crystal & space group & functional & remark & ΔE_mix vs. Pc Zn2GeSiN4 and Pc Zn2SnSiN4 [meV per atom] \\
\hline
SnZn4GeSi2N8 & No. 1 & SCAN & doubtful: it includes the strain energy of another functional's geometry & 1.025 \\